Simulation summary

According to PET-OMAD-S (machine-learned potential), PtCuAl3 (P3m1) (-1% biaxial strain in the (0001) plane) has a frequency of the lowest Γ-point optical mode (negative values denote imaginary frequencies) of 117.5 cm^-1.